second transition state in the aqueous oxidation of the Si-Si bond of SiH(OSiH3)(SiH3)-SiH3 (a cluster model of silicon's native oxide) by H2O2 with HF, 3 further explicit waters, etchant at 1 mol/L, its parts already together, multistep oxidation; at this point: Si-O forms, Si-Si breaks, O-O breaks and 2 H transfers | B3LYP-D4/C-PCM | distance between the central Si and the leaving Si: 2.436 Å | magnitude of the unstable-mode frequency: 512 1/cm
Mo-O hydrolysis step in acidic wet etching of MoO$_{3}$ (modeled by the MoO$_{2}$(OH)-OMoO$_{2}$OH cluster) with aqueous H$_{3}$O⁺, 3 further explicit waters, etchant at 1 mol/L, hydrolysis | ωB97M-V/SMD//B3LYP-D4 (remark: this method missed its lab check; includes the metal's uptake of water; the metal may hold too few waters; forms with a further bridge, which can be much lower, were left out) | electronic energy of the pre-reaction complex with respect to the separated reactants: -67.5 kJ mol⁻¹ | electronic activation energy ΔE‡ for breaking the Mo–O bond, referenced to infinitely separated reactants: -31.4 kJ mol⁻¹ | product complex (PC) electronic energy relative to infinitely separated reactants: -37.9 kJ mol⁻¹